First-principles data

formula; space group; system; method; remark; result
O vacancy with added NH near the a-HfO2/a-In2O3 interface; -; 1.3 Å into the amorphous In2O3 from interface 1; HISS; "one site in one model; one charge is only metastable; the glass itself may hold the carrier; the passivant doesn't stay bonded at the defect; the defect moves or rebonds away from this site; a nearby site is lower; a lower state of another sort isn't counted; includes a wider rearrangement of the stack; an unsure charge correction; its depth differs with its charge; the same calculation in HSE06 missed its lab check"; transition level above valence band of amorphous In2O3 (+5/+4) 3.28 eV
a Ga dangling bond (backed by two As and one O) with Ge in place of the Ga near the interface of Al2O3 on cation-terminated In0.5Ga0.5As(001); -; 0.4 Å into the In0.5Ga0.5As from interface 1, the upper cation-terminated (001) face of In0.5Ga0.5As against Al2O3; r²SCAN; "one site in one model; shallow levels aren't counted"; stable charge across the gap of In0.5Ga0.5As 0.00 e
hydroxylated α-Al2O3(0001), with 15.3 bridging OH per nm²; -; band of the symmetric Ru-C stretch of CH bonded to two C and Ru (one mode per cell) at the reacting site after the step O-H* + RuCp2 → O-Ru(C5H5)* + CpH, 1.4 nm² cell; r²SCAN+rVV10; the product may have lower forms; "mean length of the stretching bonds 2.110 Å; Cartesian force constant between the bond's two atoms (along the bond) 8.7 eV/Å²"
wurtzite aluminum nitride; P6_3mc; Zr–Ca defect pair (Zr_Al–Ca_Al), in its lowest form at each charge; HSE; not checked against measurements; "relaxation volume (charge -1, Fermi level at the valence band top) 21.9 Å³; relaxation volume (charge -1, Fermi level at the conduction band bottom) 14.9 Å³; slope of the formation energy with tensile biaxial strain in the (001) plane (charge -1, Fermi level at the valence band top) -689 meV/%; slope of the formation energy with tensile strain under uniaxial stress along [100] (charge -1, Fermi level at the valence band top, minimum over orientations) -264 meV/%; slope of the formation energy with tensile strain under uniaxial stress along [100] (charge -1, Fermi level at the valence band top, maximum over orientations) -235 meV/%"
O3 adsorbate on the clean (110) surface of niobium; -; coverage 0.81 per nm², reacted: split into 3 × O (on Nb), 2 O-O bonds opened; vdW-DF2; the same calculation in r2SCAN+rVV10 missed its lab check; reactive adsorption energy from the gas (negative if exothermic) -16.30 eV
4H-SiC/SiO2 heterostructure formed on the polar faces; -; "C atom (bonded to 3 Si at 1.77 to 1.78 Å; 2.1 Å from the defect's centre; 5.7 Å into the 4H-SiC from the interface at the C face (000-1) of 4H-SiC) (the higher in binding energy of 2 such) at a Si vacancy (charge -3; spin moment 1 μB; 6.4 Å into the 4H-SiC from the interface at the C face (000-1) of 4H-SiC) in a stack"; PBEsol ΔSCF on HSE06 geometries; "atoms' shifts narrowly missed their lab check; one small model of the interface"; "initial-state part of the C 1s shift (relative to the mean line inside the 4H-SiC without the defect) -2.43 eV; final-state (screening) part of the C 1s shift (relative to the mean line inside the 4H-SiC without the defect) -0.39 eV"
reaction Ru(cyclo[CH2CHCHCHCHCH])(CO)3* → Ru(CO)3* + cyclo[CH2CHCHCHCHCH]* on Ru/Si-terminated CsCl-type RuSi(110); -; -; harmonic transition-state theory on rev-vdW-DF2; "this method missed its lab check on barriers; an adsorbate's ring lies on the surface, and has nearly left its metal; only an estimate, as no saddle converged"; "log10 of the forward rate constant in s⁻¹ (200 °C) 8.8; log10 of the forward rate constant in s⁻¹ (300 °C) 9.6; log10 of the forward rate constant in s⁻¹ (400 °C) 10.2"
SrTiO3(001) (tetragonal, TiO2-terminated), starting from the bare surface, with 5.0 O per square nanometre exchanged for 2 F apiece; -; removal of one surface atom as SrF2(g), 1.21 nm² cell; r²SCAN+rVV10; "not checked against measurements; a rebuilt layer, which a real surface needn't reach; an upper bound; the slab may be too thin"; removal energy (at the easiest site found, with any ligands taken from the surface) 6.19 eV
amorphous phase of In-Ga-Zn-O with 3:1:1 cation stoichiometry; -; "O atom (bonded to 2 In and 1 Ga; 3.23 Å from the defect) at interstitial H (charge -1; as H on metal; nearest metals In at 1.9 Å, In at 2.2 Å, Ga at 2.8 Å, Zn at 2.9 Å and In at 2.9 Å)"; HSE06 on r²SCAN geometries; "such values missed their lab check; a learned potential made the glass; usually not the lowest form at this charge"; quadrupole coupling C_Q of ¹⁷O -5.38 MHz
an interstitial N2 molecule in amorphous Ga-Zn oxide (Ga:Zn = 2:1); -; at a site beside a void where it rests at charge 0 as an N2 molecule, with N bonded to no metal, and N bonded to no metal, Fermi level at the conduction band minimum, against N2 gas; r²SCAN; "a learned potential made the glass; not checked against measurements; without dispersion; one site in one model"; formation energy (charge 0) 0.69 eV
reaction Ir(hfac)(CO)2* → Ir(hfac)(CO)* + CO* on Ir(111) precovered with 5.6 NH per nm²; -; 1.61 nm² cell, hfac: hexafluoroacetylacetonate; rev-vdW-DF2; "this method missed its lab check on clean surfaces' barriers; the layer has a lower arrangement that the search missed; the barrier may be too high, as the path starts above the reactants' lowest state; counts from the reactant's rearranged layer; the top may be too high, as its layer is in a higher form than the reactant's; the search may have missed a lower arrangement of the layer"; "energy of the transition state relative to the gas-phase reactant -1.94 eV; energy of the transition state less that on the clean surface, both relative to the gas 0.59 eV"
the reaction MoO2F2* → MoOF2* + O* on Mo(110) precovered with 10.7 O per nm²; -; 1.12 nm² cell; rev-vdW-DF2; "this method missed its lab check on clean surfaces' barriers; the layer has a lower arrangement that the search missed; the barrier may be far too high, as the path may not begin at the reactant's lowest pose; the layer rearranges into a higher form than its reference, and a lower one may exist; the clean surface was searched harder than the layer"; energy of the transition state less that on the clean surface, both relative to the gas 2.27 eV